- Mn₂YPN (space group Cmcm): SOGGA N(E) within ~0.2 eV of EF 0.863 states/eV per atom, spin polarization ratio near the Fermi energy 19.61 %, largest atomic spin magnetic moment 1.656 μ_B
- Nb (space group Fd3̄m), (111) face, film thickness 11.0 Å: vdW-DF2 N(E) within ~0.2 eV of EF 0.942 states/eV per atom
- LaY2In (space group I-4m2): PBEsol N(E) within ~0.2 eV of EF 1.221 states/eV per atom, ⟨vF⟩ 2.734 10⁵ m/s, Voigt–Reuss–Hill shear modulus 27.20 GPa, isotropic Young's modulus in the Voigt–Reuss–Hill (VRH) scheme 68.57 GPa, C11 71.83 GPa, C12 39.10 GPa
- intermetallic NbRhNi (space group Amm2), (010) face, film thickness 3.6 Å: HSEsol N(E) within ~0.2 eV of EF 0.457 states/eV per atom
- MoTa₂Ge₂Si₄ (space group C2), (001) face, film thickness 6.6 Å: PBEsol N(E) within ~0.2 eV of EF 0.795 states/eV per atom
- CaPd4In2 (space group P42/mnm), (100) surface, 7.8 Å film: optB88-vdW (remark: doubtful) N(E) within ~0.2 eV of EF 0.493 states/eV per atom
- intermetallic ScNi, (110)-cut slab, ca. 9 Å thick: r²SCAN N(E) within ~0.2 eV of EF 0.583 states/eV per atom
- intermetallic GdNiAl (space group P6̄2m), (101̄0) face, film thickness 11.8 Å: HISS N(E) within ~0.2 eV of EF 0.511 states/eV per atom, spin polarization ratio near the Fermi energy 19.39 %, largest atomic spin magnetic moment 7.258 μ_B
- vanadium tin oxide V₂SnO₆ (space group P3̄1m): PBEsol N(E) within ~0.2 eV of EF 0.535 states/eV per atom, spin polarization ratio near the Fermi energy 68.93 %, largest atomic spin magnetic moment 0.696 μ_B
- intermetallic Sc₄ZrZn (space group P4/mmm), (110) face, film thickness 6.8 Å: PBEsol N(E) within ~0.2 eV of EF 1.885 states/eV per atom
- intermetallic Ca₃Y (space group P4/nmm): HISS N(E) within ~0.2 eV of EF 0.970 states/eV per atom
- L21 InNi₂Zr, (110) face, film thickness 6.6 Å: r²SCAN N(E) within ~0.2 eV of EF 0.562 states/eV per atom
- intermetallic Co₃Al₄ (space group R3̄m), (0001) face, film thickness 12.8 Å: HSE06 N(E) within ~0.2 eV of EF 0.509 states/eV per atom
- intermetallic La₂Ni₂Au (space group Cmmm), (110) face, film thickness 11.3 Å: PBEsol N(E) within ~0.2 eV of EF 0.817 states/eV per atom
- L12 ZrPt3 (space group Pm-3m): r2SCAN+D3(BJ) N(E) within ~0.2 eV of EF 0.152 states/eV per atom, ⟨vF⟩ 3.971 10⁵ m/s
- intermetallic Ti₅Co₇ (space group P3̄m1), (101̄0) face, film thickness 12.4 Å: PBEsol N(E) within ~0.2 eV of EF 1.362 states/eV per atom, spin polarization ratio near the Fermi energy -6.05 %, largest atomic spin magnetic moment 0.724 μ_B